Simulation summary

Mo (molybdenum) (space group #229), substitutional-interstitial Si-H pair (Si on the Mo site), 108-site cell, d$_{pair}$ = 3.62 Å, 1 host neighbor in common, CN(H–Mo) = 4 by DFT (r2SCAN) (remark: not checked against measurements) => binding energy of the complex (positive if association is favoured) 0.026 eV
amorphous In-Ga oxide (In:Ga = 2:1), O atom (neighbours Ga at 1.90 Å (which has 4 O), In at 2.10 Å (5 O), In at 2.21 Å (5 O)), defect-free, quenched sample 3 by HSE06 ΔSCF on r²SCAN geometries (remark: not checked against measurements; a learned potential made the glass) => XPS chemical shift ΔE$_{b}$ of the O 1s level relative to its mean in the defect-free film -0.14 eV
amorphous In-Ga oxide (In:Ga = 3:1), In atom (bonded to 7 O; to 6 O without the defect; 3.57 Å from the defect) at an O vacancy with one H 2.3 Å away (charge -1; as H on metal; the missing O was bonded to 3 In; the metals nearest to the vacant site are In at 1.3 Å, In at 2.0 Å, In at 2.5 Å, In at 3.7 Å and In at 3.8 Å) by DFT (r2SCAN) (remark: such values missed their lab check, which had only other elements; a learned potential made the glass; the structure isn't a minimum in HSE06; it may ionize in a larger cell; metals trap two of the electrons, and in HSE06 such forms are almost never as stable as charge +1) => nuclear quadrupole interaction constant C_Q(¹¹⁵In) 134 MHz, EFG asymmetry parameter η 0.38
amorphous In-Ga-Zn oxide (In:Ga:Zn = 3:2:1), O atom (bonded to 3 In and 1 Ga; 2.77 Å from the defect) at an O vacancy holding two H (charge 0; as two H on metals; the missing O was bonded to 3 In and 1 Ga; nearest metals In at 2.1 Å, Ga at 2.2 Å, In at 2.4 Å, In at 2.4 Å and Ga at 3.7 Å) by HSE06 on r²SCAN geometries (remark: such values missed their lab check; a learned potential made the glass) => ¹⁷O NMR quadrupolar coupling parameter C_Q -2.13 MHz
aqueous HF$_{2}$⁻ attack on the Si-H bond of the H-rich nitride or polysilazane model cluster SiH(NH$_{2}$)$_{2}$-H, 3 additional explicit water molecules, 1 M etchant, associative mechanism, second alternative to the lowest pathway found by DLPNO-CCSD(T)/CBS//B3LYP-D4 plus ωB97M-V/SMD solvation (remark: this method missed its lab check) => Δ‡G at 25 °C (greatest increase from the reactants or any preceding local minimum) 110.8 kJ mol⁻¹
activated complex through which W(CH$_{3}$)$_{3}$Br$_{2}$ and Al(CH$_{3}$)$_{3}$ exchange ligands in the gas phase to form W(CH$_{3}$)$_{4}$Br and Al(CH$_{3}$)$_{2}$Br, spin doublet, elementary step 1 of 2 by ωB97X-D3(BJ) => d(W–Br) for the bond broken by the reaction 2.52 angstrom, Mayer bond order of the reaction's scissile W–Br bond 0.83, d(Al–C) for the bond broken by the reaction 1.98 angstrom, Mayer bond order of the reaction's scissile Al–C bond 0.98, tungsten–carbon distance for the bond that the reaction forms 3.50 angstrom, W–C Mayer BO (bond made in the reaction) 0.10
monoclinic zirconia (space group #14), Sc-Al pair ($\mathrm{Sc_{Zr}}$–$\mathrm{Al_{Zr}}$), charge -1, spin 1/2, about C1 symmetry, nucleus: Zr with 7 O at 2.06 to 2.31 Å, 4.01 Å from the atom with the most spin by DD-PBE0 on HSE06 geometries (remark: this charge is never the stable one; the isotropic part lacks core polarization) => axial hyperfine parameter b of ⁹¹Zr (defined by A∥ = a + 2b) -0.18 MHz
Ir(111), with a quarter layer of O in fcc hollows (2×2), Si atom (bonded to 4 Br, and to O and Ir of the surface) of intact adsorbed SiBr4, coverage 0.98 per nm² by r²SCAN ΔSCF on r²SCAN+rVV10 geometries (remark: not checked against measurements; at best metastable, as a reacted form is lower) => XPS chemical shift of Si 2p3/2 vs. Si bonded to 4 Br in SiBr$_{4}$(g) (adsorbate-free surface work function added) -2.57 eV, silicon 2p3/2 chemical shift (initial-state part, relative to silicon bonded to 4 Br in SiBr$_{4}$ vapour, after adding the work function of the surface without adsorbates) 0.21 eV, final-state (FS) term of the Si 2p3/2 CLS (ref. Si bound to 4 Br in SiBr$_{4}$ gas, adsorbate-free surface WF added) -2.78 eV
Mg-doped wurtzite ZnS with Mg on 33.3% of cation sites, stress-free, Zn$_{32}$Mg$_{16}$S$_{48}$ SQS supercell, one configuration by DFT (LDA) (remark: not checked against measurements) => c-axis longitudinal speed of sound under open-circuit conditions 6.12 km/s
Al$_{3}$Li (space group #221), Cl interstitial by RPBE + defect scattering theory (remark: not checked against measurements; less reliable, as a host atom has left its site) => residual resistivity per atomic percent in the dilute limit 13.1 μΩ cm per at.%
H transfer to the surface (Si$_{3}$H$_{8}$* → SiH$_{3}$SiHSiH$_{3}$* + H*) on the Si-terminated TaSi$_{2}$(10-12) slab with a preadsorbed Br layer of 7.9 atoms nm⁻², periodic surface cell of 1.53 square nanometres by RPBE//rev-vdW-DF2 (remark: the surface itself rearranges; an adsorbed state may be short-lived; it may split as it lands; the layer has a lower arrangement that the search missed; the layer rearranges into a higher form than its reference, and a lower one may exist; may include a further rebuilding of the surface; only an estimate, as no saddle converged; the reactant is unbound in this method, so this means little) => energy barrier for the surface reaction from the adsorbed initial state 2.75 eV
F-bearing amorphous Al$_{2}$O$_{3}$, rearranged, one impact of a neutral 15 eV Ar atom, normal incidence, aimed 0.1 Å from the highest Al atom, on a line passing 0.84 Å from an F 1.3 Å above the top and 0.10 Å from an Al at the top, slab at 0 K, depths below the host's highest atom, negative above it by r²SCAN molecular dynamics (remark: one trajectory, not a mean; a learned potential made the glass) => projectile depth position (t = 53.5 fs) -1.47 angstrom, projectile depth position (t = 85.4 fs) -1.45 angstrom, projectile depth position (t = 121.3 fs) -1.88 angstrom, projectile depth position (t = 151.6 fs) -2.36 angstrom, projectile depth position (t = 183.2 fs) -2.87 angstrom
bixbyite indium oxide, Zn-Sn pair ($\mathrm{Zn_{In}}$–$\mathrm{Sn_{In}}$), charge +1, spin 1/2, on the In site with 6 O at a mean 2.19 Å and the In site with 6 O at a mean 2.19 Å, about C1 symmetry, nucleus: In with 6 O at 2.12 to 2.29 Å, 4.79 Å from the atom with the most spin by DD-PBE0 on HSE06 geometries (remark: a lower, rearranged state exists; the isotropic part lacks core polarization) => Fermi contact hyperfine parameter a of ¹¹⁵In -43.7 MHz, axial hyperfine parameter b for indium-115 (with A∥ = a + 2b) 1.58 MHz
ZrF$_{4}$ (amorphous), reaction Zr(acac)3* + F* + Hacac(g) → Zr(acac)4* + HF(g) at a top Zr atom (originally bonded to 6 F), in-plane supercell area: 1.39 nm2 by ωB97M-V//r²SCAN+rVV10 (remark: not checked against measurements; a state may be metastable; crowded by its periodic images; one site of one small amorphous model) => ligand-uptake reaction energy 0.90 eV
the gas-phase protolysis WH(CH3O)Cp2 + CH3OH → W(CH3O)2Cp2 + H2 by PBE0-D3(BJ)//ωB97X-D3(BJ) (remark: the same calculation in ωB97M-V missed its lab check on transition metals' reaction enthalpies) => ΔH$_{rxn}$ at 298 K 11.9 kJ mol⁻¹
low-cristobalite SiO$_{2}$(101) (single-silanol coverage: 4.9 nm⁻²), band of the O-H stretch of OH bonded to Si (one mode per cell) at the reacting site before the step O-Hf(C5H5)(OH)2* + H2O → O-Hf(OH)3* + CpH (earlier: HfCp(NMe2)3 binds at O-H and loses NMe2 as HNMe2, then H2O replaces the grafted group's NMe2 with OH, releasing HNMe2 (twice)), slab model with a cell area of 1.6 nm² by rev-vdW-DF2 (remark: not checked against measurements) => infrared band strength per cell for out-of-plane polarisation 4.1 km/mol
a-In-Ga-O (cation ratio In:Ga = 1:5), O atom (bonded to 3 Ga; 3.08 Å from the defect) at an O vacancy (charge 0; the missing O was bonded to 3 Ga; nearest metals Ga at 1.4 Å, Ga at 1.7 Å, Ga at 2.1 Å, Ga at 3.1 Å and Ga at 3.6 Å) by DFT (r2SCAN) (remark: not checked against measurements; a learned potential made the glass; with the core hole its sign may differ) => initial-state O 1s core-level shift (CLS) from the mean O binding energy in the defect-free film 0.24 eV, initial-state O 1s core-level shift (CLS) from the same atom's binding energy in the pristine structure 0.02 eV
Nb (niobium) (space group #229), sulfur interstitial at an edge dislocation with Burgers vector b = 1/2⟨111⟩, Burgers vector b = 1/2⟨111⟩, ξ = ⟨112⟩, glide on (110), linear defect density of 1 per 8.0 Å by DFT-PBEsol => S nearest-neighbour distance at the dislocation core 2.33 angstrom, net charge of S at the dislocation core from Löwdin population analysis 0.06 e, distance of the lowest-energy site from the dislocation core centre 1.5 angstrom, excess Voronoi volume of the lowest-energy site, evaluated in the undecorated dislocation core 4.8 %
monoclinic HfO2 (space group P21/c), In on Hf's site next to Zr on Hf's site, charge 0, spin 1/2, about C1 symmetry, nucleus: Hf with 7 O at 2.07 to 2.18 Å, 2.07 Å from the atom with the most spin by PBEsol on HSE06 geometries (remark: the isotropic part lacks core polarization) => ¹⁷⁷Hf Fermi contact hyperfine interaction -16.8 MHz, ¹⁷⁷Hf anisotropic hyperfine parameter b (A∥ = a + 2b) 0.49 MHz
a-In-Ga-O (cation ratio In:Ga = 1:2), H atom (neighbours Ga at 1.62 Å (which has 4 O), Ga at 1.93 Å (5 O); nearest O at 2.44 and 2.59 Å) at an O vacancy holding one H (charge 0; as H on metal; the missing O was bonded to 3 Ga; nearest metals Ga at 1.6 Å, Ga at 2.2 Å, Ga at 2.6 Å, Ga at 2.8 Å and Ga at 3.1 Å) by DFT (r2SCAN) (remark: not checked against measurements; a learned potential made the glass; this form is never the stable one in HSE06) => isotropic hyperfine coupling a$_{iso}$(¹H) 27.7 MHz, principal hyperfine parameter A$_{ii}$ of ¹H (smallest in magnitude) 26.6 MHz, A$_{mid}$(¹H) (hyperfine principal value of intermediate magnitude) 27.0 MHz, ¹H hyperfine coupling tensor principal component (largest in magnitude) 29.4 MHz
hexagonal gallium nitride, Sn-Mn pair ($\mathrm{Sn_{Ga}}$–$\mathrm{Mn_{Ga}}$), charge +1, spin 2, about C1 symmetry, nucleus: Ga with 4 N at 1.94 to 1.96 Å, 3.16 Å from the atom with the most spin by r²SCAN on HSE06 geometries => ⁶⁹Ga nuclear quadrupole coupling eQV_zz/h 5.87 MHz, ∫(ρ↑ − ρ↓) dV over the atom's Voronoi cell 0.011 electrons
rock-salt MgO:Ge with 2 Ge substituting for Mg and 2 Mg vacancies, 16 formula units, most stable of the configurations tested, unstressed P4mm structure by DFT-PBEsol (remark: not checked against measurements) => computed VBM–CBM gap 2.99 eV
γ-InSe (R3m) doped with Cd on 2% of the In sites (3.4×10²⁰ cm⁻³), bulk vdW solid, neutral dopant array, site coordinated by 3 Se plus 1 In in the upper half of the layer (z), undoped-host lattice parameters from r2SCAN+rVV10, site point group 3m, SOC off by LAK on r²SCAN+rVV10 geometries (remark: not checked against measurements; another form is close in energy, and other methods may prefer it) => valence band maximum minus Fermi energy for the pristine crystal with an equal number of holes in the rigid-band picture 0.237 eV, rigid-band DOS at E$_{F}$ of the host at the same p-type carrier concentration 2.4e+21 per eV per cm³
threefold-coordinated Si atom bonded to two Si and one O, close to the HfSiO$_{4}$/Si(001) interface, 0.7 Å into the Si from interface 1, the upper (001) face of Si against HfSiO4, total charge 0, reaction: Si-H + HCl → Si-Cl + H2 by hybrid DFT (HSE06) (remark: one path at one site in one model; not checked against measurements) => barrier for the forward reaction 0.72 eV
reaction Al(N(CH3)2)3* → Al(N(CH3)2)2* + N(CH3)2* on Al/Ni-terminated NiAl(110) precovered with 3.0 (Cp) per nm², periodic surface cell of 1.64 square nanometres by r²SCAN+rVV10//rev-vdW-DF2 (remark: the same calculation in rev-vdW-DF2 missed its lab check on clean surfaces' barriers; the layer rearranges into a higher form than its reference, and a lower one may exist; it binds differently on the clean surface) => ΔE$_{a}$,app (covered − clean), with gas-phase reference states 2.63 eV
amorphous mixed oxide of indium, gallium and zinc in the atomic proportions 1:1:2, Zn atom (with a share of the trapped electrons; neighbours O at 2.07, 2.12 and 2.15 Å; nearest metal Ga at 2.34 Å; 3.4 Å from the defect) at interstitial H (charge -1; as a hydroxyl; nearest metals Ga at 2.3 Å, Zn at 2.5 Å, Ga at 2.5 Å, Ga at 2.8 Å and Zn at 3.0 Å) by DFT (r2SCAN) (remark: such values missed their lab check; a learned potential made the glass; metals trap two of the electrons, and in HSE06 such forms are almost never as stable as charge +1; includes a lasting rearrangement of the glass; the sign means little, as η is near 1) => nuclear quadrupole coupling constant C_Q of ⁶⁷Zn 28.2 MHz, EFG asymmetry parameter η 0.86
Ru (ruthenium) (space group #194), substitutional-interstitial W-C pair (W on the Ru site), supercell with 96 lattice sites by RPBE on rescaled r²SCAN geometries (remark: not checked against measurements) => E$_{b}$ of the most stable configuration found (E$_{b}$ > 0 for attraction) 0.129 eV
gaseous GeMe3(SMe), name: (methanethiolato)trimethylgermane by binary-encounter-Bethe (BEB) theory on G0W0 levels//ωB97X-D3(BJ) (remark: this method missed its lab check) => maximum total ionisation cross section by electron impact 20.9 Å²
RhSi (rhodium silicide) (space group #62), Zr substitutional on Rh, Δμ$_{i}$ ≤ 0 and vacancy E$_{f}$ ≥ 0 as the only bounds on the rich limits, no limits from other compounds by PBEsol on r²SCAN geometries (remark: not checked against measurements; may not be converged with the cell's size) => solution energy of Zr under Rh-rich conditions, relative to bulk Zr 1.73 eV, solution energy of Zr under Si-rich conditions, relative to bulk Zr -0.04 eV
rock salt Al0.75Sc0.25N with Ca on 4.17% of the cation sites and O on 4.17% of the anion sites, stress-free, one quasi-random Al34Sc12Ca2N46O2 cell by r²SCAN+rVV10 (remark: this method missed its lab check) => energy difference from the wurtzite phase, E − E$_{wurtzite}$ 184.6 meV per formula unit
cleavage of the Si–O bond in the cluster model Si(NH$_{2}$)(OH)$_{2}$–OSiH$_{3}$ of silicon oxynitride by HF with HCl in water, reactants plus 3 explicit H2O, preformed etchant complex conc. 1 M, associative mechanism by LC-ωPBE-D3(BJ)/SMD//B3LYP-D4 (remark: this method missed its lab check) => G(product complex) − G(separated reactants) at 25 °C -34.7 kJ mol⁻¹
zinc-blende ZnSe (space group F-43m), vacancy of Zn next to interstitial H, charge -1, C3v symmetry, atom: the defect's H, with 1 Se as neighbours by DFT (r2SCAN) => Einstein frequency along the stiffest axis (all other atoms fixed) 2251 cm⁻¹, Einstein-oscillator wavenumber ν̃_E for one atom vibrating along its second-stiffest axis in an otherwise rigid lattice 480 cm⁻¹, lowest principal Einstein frequency of the atom with the rest of the lattice held fixed 479 cm⁻¹